First-principles data

Within our DFT code (r2SCAN), magnesium-doped CuAlO₂ containing 50 mol% CuGaO₂, with a dopant concentration of 10^20.7 cm⁻³, after growth in 10^−2 bar of hydrogen at 1100 °C, copper share 1 and anion share 0.8 followed by annealing at 600 °C (remark: hydrogen from H2 or its compound with the anion, whichever gives it the lower chemical potential) is found to have a log10 of the free hole concentration p in cm⁻³ of 19.90, an acceptor level EA of 0.497 eV and a log₁₀ of the charge carried by compensating defects in e per cm³ of 15.04.
Within our DFT code (r2SCAN), GaSe co-doped with 10^16.6 cm⁻³ Zn and 10^16 cm⁻³ O and grown at 575 °C with an anion share of 1 is found to have a log10 of the free hole concentration p in cm⁻³ of 16.32 and a supersaturation of the dopant of -0.167 eV.
Within our DFT code (r2SCAN), Si:Al ([Al] = 10^19 cm⁻³) grown at 1100 °C is found to have a log10 of the free hole concentration p in cm⁻³ of 19.00 and a supersaturation of the dopant of -0.248 eV.
Within VASP (PBEsol with hybrid band edges), CuGaSe₂ with a CuInSe₂ content of 50% and lithium doping of 10^15 cm⁻³, for a growth temperature of 350 °C, an anion share of 1 and a copper share of 1 is found to have a log10 of the free hole concentration p in cm⁻³ of 16.38, a log₁₀ of the charge carried by compensating defects in e per cm³ of 19.08 and a supersaturation of the dopant of -0.825 eV.
CuGaS₂:Zn ([Zn] = 10^15 cm⁻³, growth temperature 950 °C, anion share 1, Cu share 1) was studied in VASP (PBEsol with hybrid band edges), where its log10 of the free hole concentration p in cm⁻³ equals 18.33, its log₁₀ of the charge carried by compensating defects in e per cm³ equals 19.54 and its supersaturation of the dopant equals -1.62 eV.
WSe₂–10% WS₂ solid solution with 10^17.5 cm⁻³ Nb doping, grown at 1025 °C (anion share 0.7) was studied in VASP (PBEsol with hybrid band edges), where its log10 of the free hole concentration p in cm⁻³ equals 17.01, its log10 dopant solubility [cm^-3] equals 20.76 and its supersaturation of the dopant equals -1.48 eV.
Within HSE (33% exact exchange) defect energies in mass action, InP (dopant: Mg, doping density: 10^16.95/cm³, growth: 850 °C at anion share 0.7) is found to have a log10 of the free hole concentration p in cm⁻³ of 16.93, a log₁₀ of the charge carried by compensating defects in e per cm³ of 13.67 and a supersaturation of the dopant of -0.624 eV.
Within VASP (PBEsol), nitrogen-doped MgTe containing 10 mol% ZnTe, with a dopant concentration of 10^15.6 cm⁻³, after growth in 10^0 bar of hydrogen at 600 °C and anion share 0.7 is found to have a log10 of the free hole concentration p in cm⁻³ of 15.23, a log₁₀ of the charge carried by compensating defects in e per cm³ of 12.93 and a supersaturation of the dopant of -0.102 eV.
Within VASP (PBEsol), a crystal of GaAs with beryllium doping of 10^19.6 per cm³, thermally annealed at 725 °C following 900 °C growth at anion share 0.62 under hydrogen at 10^−1 bar is found to have a log10 of the free hole concentration p in cm⁻³ of 19.60, a log10 dopant solubility [cm^-3] of 20.88 and a supersaturation of the dopant of -0.742 eV.
diamond (C) doped with boron to 10^19.7 cm⁻³ at a growth temperature of 1700 °C was studied in HSE (25% exact exchange, 33% in cubic BN) defect energies in mass action, where its log10 of the free hole concentration p in cm⁻³ equals 18.20, its log10 dopant solubility [cm^-3] equals 19.82 and its supersaturation of the dopant equals -0.0899 eV.
SnS (dopant: Ga, doping density: 10^16.3/cm³, growth: 400 °C at anion share 1) was studied in our DFT code (r2SCAN), where its log10 of the free hole concentration p in cm⁻³ equals 19.78, its acceptor level EA equals 0.0617 eV, its log₁₀ of the charge carried by compensating defects in e per cm³ equals 15.45 and its supersaturation of the dopant equals 0.261 eV.
Within VASP (PBEsol with hybrid band edges), GaSb–10% GaAs solid solution with 10^20.6 cm⁻³ Zn doping, grown at 700 °C (anion share 0.8) is found to have a log10 of the free hole concentration p in cm⁻³ of 20.52 and a supersaturation of the dopant of 0.0947 eV.